| Formula | Space group | System | Theory | Remark | Result |
|---|---|---|---|---|---|
| Nb6Fe2CuNi | Fmm2 | - | r²SCAN | - | average nearest-neighbor distance for nickel atoms 2.228 Å |
| CsMg2Zn2As3 | Pmmm | Au at the Zn position (Au_Zn), 1 in every 8 substituted | optB88-vdW | - | calculated maximum gap around the Fermi energy 0.754 eV; calculated E_gap (HOMO-LUMO) 0.000 eV |
| FrLuS2 | P63/mmc | - | PBEsol | - | Debye temperature derived from elastic moduli 222.3 K |
| FeRhSe2 | P-4m2 | two-dimensional crystal, thickness of 2 layers | HSE06+D3(BJ) | - | calculated electronic band gap 0.00 eV |
| NiHgF6 | R-3 | neutral interstitial Li atom (Li_i), 32-site supercell | r2SCAN+rVV10 | - | total spin moment ms of the cell 1.001 Bohr magnetons; maximum local spin moment 0.351 Bohr magnetons |
| ZrTaW2C4 | P21/m | - | PET-OMAD-S (machine-learned potential) | - | softest optical mode frequency at q = 0 (negative if unstable) 85.30 1/cm |
| La5Co2Te | Fmmm | I at the Te position (I_Te), 1 in every 4 substituted | HSE06 | - | ΔE_sub 1.12 eV |
| CrB-type ScSi | Cmcm | W substituting for Sc, 1 in 14 | r²SCAN | - | cell parameter a 3.916 Å; b 9.816 Å; unit cell dimension c 3.668 Å; average bond length at the dopant site (7 nearest neighbors) 2.700 Å; per-atom volume change ΔV/V0 -2.548 % |
| CuHgSI | Pna21 | - | LDA | - | calculated maximum gap around the Fermi energy 0.573 eV; calculated E_gap (HOMO-LUMO) 0.573 eV |
| Ag2GaBS4 | I-4 | (100) surface, 5.5 Å film | r2SCAN+rVV10 | - | specific surface energy 0.72 J/m2 |
| Mg2Pb3S5 | C2/m | Na at the Mg position (Na_Mg), 1 in every 6 substituted | PET-OMat-S (machine-learned potential) | - | ΔE_sub 0.69 eV |
| SrAgTeF | P4/nmm | - | PBEsol+D3(BJ) | doubtful: it includes the strain energy of another functional's geometry | E_form -1.94 eV/atom |
| LaRhGa4SiGe | P4mm | - | HISS | - | atomic volume 18.4 Å³ per atom |
| Ba2NiCu (11-20) | R3m | 6.4 Å thick | HISS | - | calculated electronic band gap 0.00 eV |
| Mg7In | Fm-3m | - | LDA | doubtful | near-Fermi-level density of states (DOS, window half-width ≈ 0.4 eV) 0.421 states/eV per atom |
| MgTaGe (001) | P4/nmm | 14.0 Å thick | HSE06 | - | near-Fermi-level density of states (DOS, window half-width ≈ 0.2 eV) 0.461 states/eV per atom |